When the gas-phase reaction MgCp2(SMe2) → MgCp2 + Me2S is calculated with PBE0-D3(BJ), the length of the Mg-S bond to the dissociating ligand before dissociation is 2.751 Å, the Σ(Wiberg-Mayer bond orders) to the leaving ligand is 0.15, the reciprocal of the compliance constant of the bond that breaks is 17 N/m, the atoms-in-molecules (AIM) charge on the leaving ligand in the reactant is 0.00 e and the electronic bond dissociation energy without fragment relaxation is 54 kJ mol⁻¹.